Calculated properties

Ti4Nb4Rh (I4/mmm), neutral Nb-on-Ti antisite, 27-atom cell, from the pure elements by GGA-PBEsol -> energy of formation 0.05 eV
In2Al3As3Sb2 (Imm2), neutral As vacancy (site 1 of 3), 50-atom cell, from the pure elements by r²SCAN -> energy of formation 3.19 eV
TaIrRh (#194), neutral Rh vacancy defect, pure-element reservoirs, 36-atom supercell by GGA-PBEsol -> energy of formation 0.94 eV
La₂Ir₃PdAl₄ (#115), neutral Al interstitial, pure-element reservoirs, 40-atom supercell by HSE06 (remark: doubtful: it includes the strain energy of another functional's geometry) -> energy of formation 2.27 eV
Ca₂Pd₃AgSb₄ (#115), neutral Ca vacancy defect, pure-element reservoirs, 30-atom supercell by LDA (remark: doubtful: it includes the strain energy of another functional's geometry) -> energy of formation 3.72 eV
Cd₃S₂Se (#186), neutral Se vacancy defect, pure-element reservoirs, 36-atom supercell by PBEsol+D3(BJ) (remark: doubtful: it includes the strain energy of another functional's geometry) -> energy of formation 3.19 eV
ZrTi₄NbN₆ (#10), neutral Ti vacancy defect (site 1 of 2), pure-element reservoirs, 24-atom supercell by LAK (remark: doubtful: it includes the strain energy of another functional's geometry) -> energy of formation 1.74 eV
In₃GaAl₄N₈ (#81), neutral Ga-on-In antisite (site 2 of 2), pure-element reservoirs, 32-atom supercell by LDA (remark: doubtful: it includes the strain energy of another functional's geometry) -> energy of formation -0.92 eV
MgRhCo₂C (#123), neutral C-on-Co antisite, pure-element reservoirs, 30-atom supercell by r²SCAN (remark: doubtful: the cell isn't fully relaxed) -> energy of formation 2.30 eV
La₂RhNi₃Si₄ (#115), neutral Si vacancy defect (site 1 of 3), pure-element reservoirs, 30-atom supercell by GAM (remark: doubtful: it includes the strain energy of another functional's geometry) -> energy of formation 2.92 eV
Mo₆PtAl (#115), neutral Mo-on-Pt antisite, pure-element reservoirs, 32-atom supercell by r²SCAN -> energy of formation 0.79 eV
TiSnS₃Se, neutral Sn-on-Ti antisite (next to 4 S and 2 Se) in a sheet, pure-element reservoirs, 36-atom supercell by GGA-PBEsol -> energy of formation 2.81 eV
CrPd₅P (#123), neutral P-on-Cr antisite, pure-element reservoirs, 28-atom supercell by r2SCAN+rVV10 -> energy of formation 0.14 eV
TiV₂Mn (#71), neutral Ti-on-vanadium antisite, pure-element reservoirs, 36-atom supercell by r2SCAN+rVV10 -> energy of formation 0.24 eV
Al₂SnO₅ (#63), neutral Al vacancy defect, pure-element reservoirs, 48-atom supercell by r²SCAN -> energy of formation 12.79 eV
YCu₄P₂ (#136), neutral P-on-Cu antisite, pure-element reservoirs, 28-atom supercell by r2SCAN+SOC (remark: doubtful: it includes the strain energy of another functional's geometry) -> energy of formation 1.56 eV
AsSeS (#1), neutral Se vacancy defect (site 2 of 2), pure-element reservoirs, 36-atom supercell by HSE06+D3(BJ) (remark: doubtful: it includes the strain energy of another functional's geometry) -> energy of formation 0.41 eV
TiTa3Nb2C3 (P3m1), neutral C vacancy (site 3 of 3), 36-atom cell, from the pure elements by r2SCAN+D3(BJ)-ATM -> energy of formation 2.90 eV
HfTi₅C₃N₃ (#99), neutral N vacancy defect (site 2 of 3), pure-element reservoirs, 48-atom supercell by r2SCAN+SOC -> energy of formation 3.05 eV
Ni9In2Sb (P4/mmm), neutral In vacancy, 48-atom cell, from the pure elements by r²SCAN -> energy of formation 2.66 eV
V₃S₅ (#1), neutral S vacancy defect (site 6 of 10), V-rich environment, 32 atoms per supercell by GGA-PBEsol -> energy of formation 0.56 eV
Rb₂PtH₄ (#136), neutral Pt vacancy defect, pure-element reservoirs, 56-atom supercell by r²SCAN -> energy of formation 3.12 eV
Cd₂HgSe₂Te (#8), neutral Te-on-Se antisite (next to 3 Cd and 1 Hg), pure-element reservoirs, 36-atom supercell by r2SCAN+D4 -> energy of formation 0.38 eV
Y₂Sc₅InN₈ (#160), neutral Sc vacancy defect (site 2 of 5), pure-element reservoirs, 48-atom supercell by PET-OMat-S (machine-learned potential) -> energy of formation 8.91 eV
LaIrRhSb₂ (#129), neutral Sb vacancy defect (4-fold site), pure-element reservoirs, 30-atom supercell by HSE06 (remark: doubtful: it includes the strain energy of another functional's geometry) -> energy of formation 2.80 eV
YAg₇Al₅ (#5), neutral Ag-on-Al antisite (site 3 of 3), pure-element reservoirs, 26-atom supercell by LDA (remark: doubtful: it includes the strain energy of another functional's geometry) -> energy of formation 0.27 eV
Mn₃AuN (#221), neutral B at an interstitial site, pure-element reservoirs, 35-atom supercell by r²SCAN (remark: not the ground state) -> energy of formation 1.48 eV
Ca2MnPd9 (P4/mmm), neutral Ca vacancy, 24-atom cell, from the pure elements by GGA-PBEsol -> energy of formation 3.88 eV
K₂Pb₂Ge₂O₇ (#147), neutral O vacancy defect (2-fold site), pure-element reservoirs, 26-atom supercell by SevenNet-l3i5 (machine-learned potential) -> energy of formation 3.73 eV
La₄IrSe₂S (#10), neutral S-on-Se antisite (site 2 of 2), pure-element reservoirs, 32-atom supercell by HSE06 (remark: doubtful: it includes the strain energy of another functional's geometry) -> energy of formation -0.05 eV
PdAu₁₂Ag₃ (#123), neutral Pd interstitial, pure-element reservoirs, 32-atom supercell by PET-MAD-S 1.6 (machine-learned potential) -> energy of formation 3.23 eV
Ti3Pt2NiSi3 (P3m1), neutral Ni vacancy, 36-atom cell, from the pure elements by HSE06 -> energy of formation 2.72 eV